We ran r²SCAN+rVV10 on KSrSbO3 (R3m, rhombohedral) and found that its net magnetic moment μ is 0.0 μB per atom.

When YPtAl (Pnma, orthorhombic) is calculated with r2SCAN, the net magnetic moment μ is 0.0 μB per atom.

When Li2Th(CN2)3 (P6322) is calculated with PBEsol, the net magnetic moment μ is 0.0 μB per atom.

When Na2TiWO6 (R3, rhombohedral) is calculated with PBE, the net magnetic moment μ is 0.0 μB per atom.

When β-silver bismuth selenide is calculated with HSE06, the net magnetic moment μ is 0.0 μB per atom.

When PdGaGe (F-43m, cubic) is calculated with r2SCAN, the net magnetic moment μ is 0.0 μB per atom.

When La3InS6 (Pnn2, orthorhombic) is calculated with r2SCAN, the net magnetic moment μ is 0.0 μB per atom.

When Cs2NbSCl5 (I4mm, tetragonal) is calculated with r²SCAN+rVV10, the net magnetic moment μ is 0.0 μB per atom.

When FeOCl-type zirconium nitride iodide is calculated with vdW-DF-cx, the net magnetic moment μ is 0.0 μB per atom.

We ran r2SCAN on Cr2(CN2)3 (R-3c) and found that its net magnetic moment μ is 0.5 μB per atom.

When NbHTe2 (R3m, rhombohedral) is calculated with r²SCAN+rVV10, the net magnetic moment μ is 0.0 μB per atom.

When Ag6S5 (P1, triclinic) is calculated with r2SCAN, the net magnetic moment μ is 0.0 μB per atom.

We ran r²SCAN+D4 on LiTiOF3 (P1, triclinic) and found that its net magnetic moment μ is 0.0 μB per atom.

When Ba3SrPtHg3 (R-3m, rhombohedral) is calculated with r²SCAN+rVV10, the net magnetic moment μ is 0.0 μB per atom.

When Zn2NCl (Pna21, orthorhombic) is calculated with r2SCAN, the net magnetic moment μ is 0.0 μB per atom.

When YGaAl (P-6m2) is calculated with r2SCAN, the net magnetic moment μ is 0.0 μB per atom.

We ran r²SCAN+rVV10 on K2SnSi2O7 (R-3, rhombohedral) and found that its net magnetic moment μ is 0.0 μB per atom.

We ran r2SCAN on YZr2H3 (P4/nmm, tetragonal) (remark: the magnetic order is undecided) and found that its net magnetic moment μ is 0.0 μB per atom.

We ran r2SCAN on NaLi2TaO4 (C2/m, monoclinic) and found that its net magnetic moment μ is 0.0 μB per atom.

We ran r²SCAN+D4 on AlICl4 (C2/c, monoclinic) and found that its net magnetic moment μ is 0.0 μB per atom.

We ran r2SCAN on CuGaGeS4 (I-4, tetragonal) and found that its net magnetic moment μ is 0.0 μB per atom.

When HoCu2In (Fm-3m) is calculated with r2SCAN (remark: 4f moments left out), the net magnetic moment μ is 0.0 μB per atom.

When BaP (Fm-3m, cubic) is calculated with r2SCAN, the net magnetic moment μ is 0.5 μB per atom.

When Mg2Pd4Si (P4/mmm) is calculated with r2SCAN, the net magnetic moment μ is 0.0 μB per atom.

We ran optB86b-vdW on BaOs2P2 (I4/mmm) and found that its net magnetic moment μ is 0.0 μB per atom.

We ran r²SCAN+rVV10 on Cs2CaSnCl6 (Fm-3m, cubic) and found that its net magnetic moment μ is 0.0 μB per atom.

When ThGa2C2 (P-3m1) is calculated with vdW-DF3-opt2, the net magnetic moment μ is 0.0 μB per atom.

When TaO2(OH) (Ima2, orthorhombic) is calculated with r²SCAN+rVV10, the net magnetic moment μ is 0.0 μB per atom.

When NaSbSCl2 (Cmcm, orthorhombic) is calculated with r2SCAN, the net magnetic moment μ is 0.0 μB per atom.

When ScMgAuZn (F-43m, cubic) is calculated with r2SCAN, the net magnetic moment μ is 0.0 μB per atom.

When niobium oxynitride (NbON) (C2/m, monoclinic) is calculated with r2SCAN, the net magnetic moment μ is 0.0 μB per atom.

When LaRe6Ge2 (P4/mmm) is calculated with r2SCAN, the net magnetic moment μ is 0.0 μB per atom.